Formula & System & Method & Remark & Result \\
\hline
monoclinic (P21/c) HfO2 with Be on 3.12% of the cation sites and compensating vacancies on 1.56% of the O sites & clamped to the polar phase's (001) plane at +2% biaxial strain, in its own lowest orientation, one quasi-random Hf31BeO63 cell & r²SCAN+rVV10 & not checked against measurements & smallest of the three pseudocubic lattice parameters 5.094 Å; intermediate pseudo-cubic cell parameter 5.133 Å; long-axis lattice parameter of the pseudocubic cell 5.336 Å \\
the reaction Ti(NH2)Br3* → TiBr3* + NH2* on N/Ti-terminated TiN(100) & - & harmonic transition-state theory on optB88-vdW//rev-vdW-DF2 & the same calculation in rev-vdW-DF2 missed its lab check on barriers & log10 of the forward rate constant in s⁻¹ at 200 °C -4.1; log10 of the forward rate constant in s⁻¹ at 300 °C -0.9; log10 of the forward rate constant in s⁻¹ at 400 °C 1.3; lg(k_rev/s⁻¹) at 300 °C, site-normalised, unit coverages 10.9 \\
diamond-cubic germanium & Li_Ge defect, charge state -3, off-site Li (interstitial–vacancy-like), free-carrier scattering neglected, defect concentration 1×10²⁰ cm⁻³ & HSE06 (partly with r²SCAN force constants) + T-matrix and Boltzmann transport & the same calculation in r2SCAN missed its lab check on dopants that give free carriers; rough, as its electronic state depends on the k-points; rough, as an atom is too loosely held to be harmonic & relative lowering of the 300 K lattice thermal conductivity 63 %; 1/κ_defective − 1/κ_pristine at room temperature 26 m K/kW \\
bare a-InGaZnO4 & etch step CF3I(g) → CF3 (on 1 O) + I (on 2 Zn) (CF3I breaking its C-I bond), 1.16 nm² surface cell & RPBE//r²SCAN+rVV10 & not checked against measurements; one patch of a glass that a learned potential made & E_act (adsorbed reactants → TS) 1.50 eV; ΔETS vs. isolated reactants 1.31 eV; reverse activation energy 3.25 eV \\